orthorhombic Sr6AgSi2 in Immm | DFT-r2SCAN | closest Si–Si contact distance: 2.44 Å | nearest-neighbour bond length d(Sr–Si): 3.16 Å | nearest-neighbour bond length d(Sr–Ag): 3.38 Å
orthorhombic Cr5MnIr6 in Immm | DFT-r2SCAN | nearest-neighbour bond length d(Cr–Ir): 2.65 Å | nearest-neighbour bond length d(Mn–Ir): 2.66 Å
monoclinic CaCF in C2/m | DFT-r2SCAN | closest C–C contact distance: 1.25 Å | nearest-neighbour bond length d(Ca–F): 2.35 Å
Cu2Au6In in C2/m | DFT-r2SCAN | nearest-neighbour bond length d(Cu–Au): 2.75 Å | nearest-neighbour bond length d(Au–In): 2.80 Å
tetragonal Zr2Sn in P4/nmm | DFT-r2SCAN | closest Zr–Zr contact distance: 2.93 Å | nearest-neighbour bond length d(Zr–Sn): 2.95 Å
tetragonal V4MoRh5 in P4/mmm | DFT-r2SCAN | nearest-neighbour bond length d(V–Rh): 2.64 Å | closest Mo–Mo contact distance: 2.73 Å
Sc5Pt4Au in P4/mmm | DFT-r2SCAN | nearest-neighbour bond length d(Sc–Pt): 2.84 Å | nearest-neighbour bond length d(Sc–Au): 2.93 Å
orthorhombic Co5Ni2Ga in Amm2 | DFT-r2SCAN | closest Co–Co contact distance: 2.41 Å | nearest-neighbour bond length d(Ni–Ga): 2.44 Å | nearest-neighbour bond length d(Co–Ni): 2.46 Å
tetragonal SrLaB12 in P4/mmm | DFT-r2SCAN | closest B–B contact distance: 1.67 Å | nearest-neighbour bond length d(La–B): 3.06 Å | nearest-neighbour bond length d(Sr–B): 3.06 Å
cubic IrPTe in P213 | DFT-r2SCAN | nearest-neighbour bond length d(Ir–P): 2.42 Å | nearest-neighbour bond length d(P–Te): 2.51 Å
tetragonal RbK2ZnH5 in I4/mcm | DFT-r2SCAN | nearest-neighbour bond length d(Zn–H): 1.65 Å | nearest-neighbour bond length d(K–H): 2.77 Å | nearest-neighbour bond length d(Rb–H): 2.84 Å
CdZnTeSe in P3m1 | r2SCAN+rVV10 | nearest-neighbour bond length d(Zn–Se): 2.56 Å | nearest-neighbour bond length d(Cd–Se): 2.62 Å | nearest-neighbour bond length d(Zn–Te): 2.63 Å
triclinic Cu2FeAsO6 in P1 | r2SCAN+U | nearest-neighbour bond length d(As–O): 1.80 Å | nearest-neighbour bond length d(Cu–O): 1.92 Å | nearest-neighbour bond length d(Fe–O): 1.93 Å
triclinic C13H11FeN2O9 in P-1 | r2SCAN+rVV10 | nearest-neighbour bond length d(H–O): 0.97 Å | nearest-neighbour bond length d(H–C): 1.08 Å | nearest-neighbour bond length d(C–O): 1.23 Å | nearest-neighbour bond length d(N–O): 1.32 Å | nearest-neighbour bond length d(N–C): 1.33 Å | nearest-neighbour bond length d(Fe–O): 1.96 Å
monoclinic HfFe2Pd8 in C2/m | DFT-r2SCAN | nearest-neighbour bond length d(Fe–Pd): 2.60 Å | nearest-neighbour bond length d(Hf–Pd): 2.72 Å
hexagonal Sc3Mg3PtAu2 in P-62m | DFT-r2SCAN | nearest-neighbour bond length d(Mg–Pt): 2.69 Å | nearest-neighbour bond length d(Mg–Au): 2.72 Å | nearest-neighbour bond length d(Sc–Pt): 2.85 Å